Computed values

At the HSE06-D3(BJ)//r²SCAN+rVV10 level, tetrakis(dimethylamido)hafnium adsorbed on a full inhibitor layer of acetic acid (bound by AcOH + OH* → C2H3O2* + H2O; 3.4 per nm²), less one molecule per cell, on a-SiO$_2$ (4.1 OH/nm²) (slab cell with a surface area of 1.45 nm²) (remark: not checked against measurements; one patch of a glass that a learned potential made; the slab has a lower form) shows a molecular adsorption energy (negative if bound) of -0.89 eV.
At the transition-state theory on rev-vdW-DF2//r²SCAN+rVV10 level, H2 adsorbed on amorphous HfO$_2$ (6.7 OH nm⁻²) with co-adsorbed MoCl$_4$ and Cl from MoCl$_5$ dissociation (surface cell area 1.19 nm², p = 10 Pa) (remark: not checked against measurements; one patch of a glass that a learned potential made) shows a log10 of the equilibrium fractional coverage by the intact molecule, ignoring reactions (250 °C) of -8.4.
According to HSE06 on r²SCAN geometries, an O atom (bonded to 1 In and 2 Zn at 1.86 to 2.05 Å) in a-InGaZnO$_4$ at a low density of 5.24 g/cm³ (quenched sample no. 8, free of defects) (remark: such values missed their lab check; a learned potential made the glass) has a quadrupole coupling C_Q of ¹⁷O of 5.48 MHz.
According to rev-vdW-DF2, RuO3 adsorbed on Ru(0001) precovered with 5.9 I per nm² (1.02 nm² cell) (remark: this method missed its lab check on clean surfaces) has an adsorption energy (negative if bound) of -2.90 eV and a change in adsorption energy from the clean surface (positive if weaker) of 2.03 eV.
At the rev-vdW-DF2//PBE0-D3(BJ) level, the gas-phase reaction Al(C2H5)3 → Al(C2H5) + CH3CH2CH2CH3 (remark: not checked against measurements) shows a reaction enthalpy at 298 K of 107.7 kJ/mol.
At the RPBE ΔSCF on r²SCAN+rVV10 geometries level, a surface Ni atom (bonded to 4 Si, and to Br of the adsorbate; 0.2 Å above the adsorbate-free surface's top heavy atom) beside intact adsorbed HBr on bare NiSi (010) substrate (Pnma axes, b < a, c) (areal coverage of 0.89 per square nanometer) (remark: its lab check passed, but had no case like this; the thin slab distorts; the surface is metastable, as it has a lower form; at best metastable, as a reacted form is lower) shows a core-level Ni 2p3/2 binding-energy shift (relative to the substrate's own line) of -0.83 eV.
At the hybrid DFT (HSE06) level, the Cu–vacancy complex (Cu$_{\mathrm{Zn}}$–V$_{\mathrm{Zn}}$) in wurtzite ZnO (P6$_3$mc, No. 186) (charge -2, spin 1/2, about Cs symmetry, nucleus: O with 1 Cu at 1.82 Å and 2 Zn at 1.88 Å, 1.82 Å from the atom with the most spin) shows a principal ¹⁷O hyperfine value (smallest in size) of -3.81 MHz, a principal ¹⁷O hyperfine value (middle in size) of -4.54 MHz, a principal ¹⁷O hyperfine value (largest in size) of -62.1 MHz and a core-polarization part of the isotropic ¹⁷O hyperfine coupling of 15.8 MHz.
According to PBEsol on r²SCAN geometries, Mo diffusion via vacancies in hexagonal TiB$_2$ (P6/mmm, No. 191) (occupying the Ti lattice site, associated with a missing Ti atom) (remark: not checked against measurements; activation energies built on it missed their lab check) has a migration barrier (within the (001) plane) of 7.54 eV, a upper bound on the migration barrier (in all three dimensions) of 9.86 eV and a top of the highest hop in which the guest moves (above the lowest guest-vacancy pair) of 7.54 eV.
At the transition-state theory on optB88-vdW//r²SCAN+rVV10 level, the reaction N-H* + Hf(NMe2)4 → N-Hf(NMe2)3* + HNMe2 (Hf(NMe2)4 = tetrakis(dimethylamido)hafnium) on amorphous Si$_3$N$_4$ with surface densities of 4.3 NH$_2$ and 4.3 NH per nm² (surface cell area 1.16 nm², p = 10 Pa) (remark: r2SCAN+rVV10 missed its lab check on sticking probabilities; crowded by its periodic images; its edge-sharing tetrahedra may be unusually reactive; one patch of a glass that a learned potential made; the slab has a lower form) shows a log10 of the reaction probability per collision (250 °C) of -1.9.
At the r²SCAN + dilute-defect thermodynamics with r²SCAN vibrations level, antisite Cu on the Al sublattice (Cu$_{\mathrm{Al}}$) in monoclinic CuAl (C2/m, No. 12) (site symmetry m, multiplicity 4, lowest of such forms found, monoclinic angle β = 125°) (remark: not checked against measurements) shows a log10 of the equilibrium concentration per lattice site at 400 °C (stoichiometric crystal) of -6.2, a log10 of the equilibrium concentration per lattice site at 400 °C (0.2 at.% excess Al) of -7.3 and a log10 of the equilibrium concentration per lattice site at 400 °C (0.2 at.% excess Cu) of -5.1.
According to r²SCAN+rVV10, a free-standing (-201) film of 6 cation layers cut from β (C2/m) Ga2O3 (indexed on a 12.2 × 3.0 × 5.8 Å cell, bare) (remark: not checked against measurements; the k-mesh can miss a band edge) has an electron affinity (from the bulk band edge, mean of both faces) of 5.38 eV.
According to ωB97M-V//r²SCAN+rVV10, the reaction C4H9S* + H2 → BuSH + H* at a full inhibitor layer of butanethiol (bound by BuSH + OH* → C4H9S* + H2O; 5.6 per nm²) on Cu2O(100) with 5.6 bridging OH per nm² (a model of copper's native oxide) (1.43 nm² cell) (remark: r2SCAN+rVV10 missed its lab check on layers' densities and losses) has a reaction energy (from the separated reactants to the adsorbed products) of 1.41 eV, a reaction energy (from the separated reactants to the separated products) of 1.73 eV and a desorption energy of the gaseous product of 0.32 eV.
At the PBEsol on r²SCAN geometries level, interstitial Ti diffusion in cubic ZrN (Fm$\bar{3}$m, No. 225) (remark: not checked against measurements) shows a migration barrier (in all three dimensions) of 0.67 eV and a solution energy at the highest saddle (against bulk Ti) of 8.77 eV.
At the RPBE on rescaled PBEsol geometries level, the (6 5 $\bar{1}$) face of cubic RuAl (Pm$\bar{3}$m, No. 221) (off-cut from (110), not reconstructed) (remark: not checked against measurements) shows a surface energy of 2.2 J/m2.
According to ωB97X-D3(BJ), gaseous Zr(MeCp) (name: (methylcyclopentadienyl)zirconium) (remark: a ground state's spin is unsure) has a Zr-C distance (center to ligand) of 2.408 Å.
According to hybrid DFT (HSE06), a Sb substitutional on Ga (Sb$_{\mathrm{Ga}}$) in CuAu-ordered GaAlAs$_2$ (P$\bar{4}$m2, No. 115) (ordered phase of the alloy) has a transition level above valence band (+2/+1) of 0.84 eV, a transition level below conduction band (+2/+1) of 1.01 eV, a transition level above valence band (+1/0) of 1.21 eV and a transition level below conduction band (+1/0) of 0.64 eV.
At the detailed balance with unit sticking on r²SCAN+rVV10//rev-vdW-DF2 level, the adsorbed CH$_2$CCH$_2$ species on the N-terminated (10$\bar{1}$1) facet of ε-phase TaN (remark: the same calculation in rev-vdW-DF2 missed its lab check on binding energies) shows a log10 of the desorption rate constant in s⁻¹ (200 °C) of -22.4, a log10 of the desorption rate constant in s⁻¹ (300 °C) of -15.3 and a log10 of the desorption rate constant in s⁻¹ (400 °C) of -10.4.
At the optB88-vdW//r²SCAN+rVV10 level, the reaction MoO2Cl2 → MoO2Cl* + Cl* at a full inhibitor layer of aniline (bound by aniline → aniline*; 0.9 per nm²) on a-Al$_2$O$_3$ with 7.2 F/nm² (slab cell with a surface area of 1.11 nm²) (remark: not checked against measurements; in the adsorbed product the ligand only bridges to the surface; one patch of a glass that a learned potential made; the slab has a lower form) shows a reaction energy (from the separated reactants to the adsorbed products) of -0.56 eV.
According to DFT (r2SCAN), an H atom (neighbours Zn at 1.70 Å (which has 4 O), In at 1.96 Å (4 O); nearest O at 2.17 and 2.39 Å) at interstitial H (charge 0; as H on metal; nearest metals Zn at 1.7 Å, In at 2.0 Å, Zn at 2.3 Å, In at 2.8 Å and In at 2.9 Å) in amorphous indium zinc oxide with an atomic In:Zn ratio of 1:2 (remark: a learned potential made the glass; the structure isn't a minimum in HSE06; this form is never the stable one in HSE06) has an isotropic ¹H hyperfine coupling of 575 MHz, a principal ¹H hyperfine value (smallest in size) of 573 MHz, a principal ¹H hyperfine value (middle in size) of 574 MHz and a principal ¹H hyperfine value (largest in size) of 578 MHz.
According to LAK on r²SCAN geometries, an O atom (bonded to 1 In and 2 Ga at 1.85 to 2.22 Å) in amorphous oxide with a metal composition of In:Ga:Zn = 1:4:1 (quenched sample no. 1, free of defects) (remark: such values missed their lab check; a learned potential made the glass) has a quadrupole coupling C_Q of ¹⁷O of 4.40 MHz.
According to r²SCAN+rVV10, a free-standing rock-salt (Fm-3m) MgO(100) slab with 8 cation layers (clean surface) (remark: not checked against measurements) has a mean bond length in cation layer 1 (counted from the surface, mean of both faces) of 2.090 Å, a mean bond length in cation layer 2 (counted from the surface, mean of both faces) of 2.097 Å, a mean bond length in cation layer 3 (counted from the surface, mean of both faces) of 2.092 Å and a mean bond length in cation layer 4 (counted from the surface, mean of both faces) of 2.093 Å.
At the rev-vdW-DF2 level, the CHCHC* fragmentation step giving CHC* + CH* on an Mo(110) slab (remark: not checked against measurements) shows a reaction energy (each species adsorbed separately) of -0.91 eV.
At the r²SCAN ΔSCF on HSE06 geometries level, an N atom (bonded to 2 Si at 1.63 to 1.64 Å with an angle of 144°; 2.7 Å into the amorphous Si3N4 from the interface) in a stack of Si$_3$N$_4$/Si(111) interface (remark: atoms' shifts narrowly missed their lab check; one small model of the interface) shows a core-level N 1s binding-energy shift (relative to the mean line inside the amorphous Si3N4) of -2.24 eV.
At the PBEsol ΔSCF on r²SCAN+rVV10 geometries level, an O atom (in C5H7O2; bonded to C, and to Zr of the surface) of reacted acetylacetone (enol) (split into C5H7O2 (on Zr) and H (on O)) on hydroxylated m-ZrO$_2$($\bar{1}$11) at a bridging OH coverage of 4.5 nm⁻² (areal coverage of 0.75 per square nanometer) (remark: not checked against measurements; other products may be lower) shows a core-level O 1s binding-energy shift (relative to O bonded to C in gaseous Hacac) of -1.03 eV.